PtNiSi2 [Pmc21], (110) surface, 8.8 Å film
functional: PBE
work function: 4.81 eV

VHfS<sub>4</sub> [P2/m, No. 10]
functional: LDA
calculated band gap: 0.00 eV

RuMoWTa [F-43m, No. 216], Pt-for-Ru substitution, 1 of 8 replaced
functional: PBEsol
lattice constant a: 6.278 Å
mean distance from the doped site to its 8 nearest neighbours: 2.768 Å
change in volume per atom: 0.421 %

Pd3Ni [C2/c], (001) surface, 8.8 Å film
functional: PBEsol
net moment: 0.49 μB per atom

Li4BrCl3 [Pm-3m]
functional: r2SCAN
transverse speed of sound in a polycrystal: 3.022 km/s
elastic Debye temperature: 381.4 K

AgGaBr4 [C2/m], sheet, 2 layers
functional: PBE+D3(BJ)
hole mass (harmonic mean over directions): 0.952 m_e

GeSi5N8 [I-4], Sb substituting for Si (site 2 of 2), 1 in 10
functional: RPBE
net spin moment of the cell: 0.920 μB
largest spin moment on one atom: 0.155 μB

B2 AlPt [Pm-3m, No. 221], (110) slab, 15.3 Å thick
functional: PBE
density of states within about 0.2 eV of the Fermi level: 0.376 states/eV per atom

Cs2O [R-3m], (11-20) surface, 12.8 Å film
functional: r2SCAN
ionization potential: 1.95 eV

wolframite TaInO<sub>4</sub>, neutral vacant In site, 24-atom host supercell
functional: PBE
net spin moment of the cell: 3 μB
largest spin moment on one atom: 0.674 μB

GeSi<sub>2</sub>N<sub>4</sub> [Pm, No. 6], C-for-N substitution (site 2 of 8), 1 of 16 replaced
functional: PBEsol
substitution energy: 3.37 eV

In [Im-3m], (111) surface, 5.5 Å film
functional: PBE
remark: doubtful
density of states within about 0.2 eV of the Fermi level: 0.580 states/eV per atom